Computed values

AsEt3 adsorbed on α-cristobalite SiO2(101) with 4.9 single silanols per nm², 0.61 intact molecules per nm² by r2SCAN+rVV10 → distortion energy of the surface on adsorption 0.11 eV, molecular deformation energy on adsorption 0.02 eV, interaction energy between the distorted adsorbate and distorted surface -0.84 eV, E_ads,nl (nonlocal dispersion part of the adsorption energy) -0.35 eV